First-principles data

Calculations on HfO2: polar orthorhombic HfO2 with 1 C and 3 Si added, and 3 Hf removed, structure 45bc2e with PBEsol yield an energy relative to the initial configuration of 0.73 eV. Calculations on Al2O3: the α-Al2O3(0001) surface with 1 F, 1 O and 1 H added, structure 5e53ae with PBEsol yield an energy relative to the initial configuration of -0.74 eV. With PBEsol, we obtain for Si: the Si(001) surface with 2 C and 1 O added, structure 00dd3d an energy relative to the initial configuration of -1.65 eV. With PBEsol, we obtain for SiO2: α-quartz with 2 N, 1 P and 1 H added, and 1 O and 1 Si removed, in charge state +1, structure 0deffc an energy relative to the initial configuration of -2.60 eV.